{"formula": "Na2Si2Se5", "sg": "Cmcm", "xc": "r2SCAN+rVV10", "VB1–VB2 splitting [eV]": 0.00}
{"formula": "C10H4Cl2N4S4", "sg": "P21/c", "xc": "r2SCAN+rVV10", "VB1–VB2 splitting [eV]": 0.00}
{"formula": "AsCa2N3", "sg": "Cmce", "xc": "r2SCAN", "VB1–VB2 splitting [eV]": 0.21}
{"formula": "CdMgO2", "sg": "R-3m", "xc": "r2SCAN", "VB1–VB2 splitting [eV]": 0.00}
{"formula": "Te2W", "sg": "P-6m2", "xc": "r2SCAN+rVV10", "VB1–VB2 splitting [eV]": 0.05}
{"formula": "Cl7Nb3Te", "sg": "P-3m1", "xc": "r2SCAN+rVV10", "VB1–VB2 splitting [eV]": 0.00}
{"formula": "FGaO4S", "sg": "C2/c", "xc": "r2SCAN", "VB1–VB2 splitting [eV]": 0.19}
{"formula": "Mg2HgCdSe4", "sg": "I-42m", "xc": "r2SCAN+rVV10", "VB1–VB2 splitting [eV]": 0.00}